Calculated properties

| compound | symmetry | case | functional | nearest-neighbour O–Se distance, charge state +2 [Å] | Δr(O) from the lattice site, q = +2 [Å] | nearest-neighbour O–Mg distance, charge state 0 [Å] | Δr(O) from the lattice site, q = 0 [Å] |
|---|---|---|---|---|---|---|---|
| MgZnSe2 | P-4m2 | O_Se, an ordered alloy | DD-RSH-CAM | 1.80 | 1.23 | 2.02 | 0.04 |